Task: estimate the r2SCAN result for Mn3ReAl2 (Amm2).
Answer: mean distance from Re to its 8 nearest neighbours 2.507 Å

Task: estimate the r2SCAN result for Ta₄ReMo₂Ir (Pmmm, orthorhombic).
Answer: mean distance from Re to its 8 nearest neighbours 2.758 Å